First-principles data

crystal	symmetry	method	extinction coefficient k of the film at 193 nm	film refractive index at 193 nm	layer thickness d (OD = 3, λ = 193 nm) [nm]
OsNiLa2O6	R-3, no. 148	r2SCAN with the gap of HSE06, with independent particles	0.77	2.52	134